Computed values

Compound	Functional	Nearest-neighbour C_ads–Mo_surf distance [Å]	Maximum C-H bond length within the adsorbate [Å]	Longest C-C bond length in the adsorbate [Å]
CH3CCH adsorbed on the Mo(111) surface	rev-vdW-DF2	2.23	1.13	1.54